First-principles data

BTe$_3$O$_3$F$_{15}$ in P6$_3$/m by r2SCAN meta-GGA => average electron effective mass 1.16 m0
AlGaP$_2$Te$_4$Se$_4$ in P1, ε = +1% along [100], all other strain components zero by GLLB-SC => average electron effective mass 0.67 m0
Sr$_2$NbN$_3$ in C2/c, biaxially strained by -1% in the (001) plane by HSE06 hybrid DFT => theoretical bandgap 3.40 eV
C7H4I2Se in P21/m by PET-MAD-S 1.6+D3(BJ) (machine-learned potential) => bulk modulus B 10 GPa
Cs2RbCrF6 in Fm-3m by r2SCAN+rVV10 => magnetic moment per atom 0.30 Bohr magnetons per atom
tetragonal Mn2PtNiN in P4/mmm, at a pressure of 10 GPa by GGA-PBEsol => aggregate shear-wave velocity V$_S$ 2.888 km/s, θ$_D$ from elastic constants 437.6 K
BaSrPb4O6 in Amm2 by DSH => theoretical lowest direct band-gap energy E$_{dir}$ 2.625 eV
Heusler TiCo2Al in Fm-3m, +3% uniaxial strain along [001], other dimensions held by LDA+SOC => magnetic moment per atom 0.13 Bohr magnetons per atom [experiment: unstrained TiCo2Al (L2_1, Fm-3m): saturation moment per atom = 0.177 μB]
sulvanite-type copper tantalum sulfide by GGA-PBEsol => formation energy per atom -0.63 eV atom⁻¹
CoCu2Al4 in C2/m, +1% biaxial strain in the (001) plane by HISS => atomic volume 13.4 Å³ per atom
Al$_8$N$_2$P$_4$SbAs in Fmm2 by MN12-SX => theoretical bandgap 1.06 eV
W$_2$FeB$_2$ in P4/mbm, uniaxial strain ∥ [001]: +0.5% by DFT-LDA => magnetic moment per atom 0.29 Bohr magnetons per atom
Ti$_4$PbSiN$_2$ in P$\bar{6}$m2, cell parameters taken from Ti$_4$SnSiN$_2$ by GGA-PBEsol => bulk modulus B 179 GPa
Rb2PbGe2Te4 in C2/m by GGA-PBEsol (remark: doubtful) => m$_h$* (harmonic average over directions) 0.545 m0
Ti$_4$InN$_2$S in P$\bar{6}$m2, biaxially strained by +1.2% in the (11$\bar{2}$0) plane by HSE06 hybrid DFT => average DOS within approximately ±0.2 eV of the Fermi level 0.398 states/eV per atom, energy relative to the unstrained structure 4.299 meV atom⁻¹, mean biaxial stress (tension positive) 4.297 GPa
MgAuP in P6$_3$/mmc by r2SCAN meta-GGA => a 4.167 Å, c-axis lattice parameter 7.252 Å, density ρ 7.681 g/cm³, average nearest-neighbor distance 2.608 Å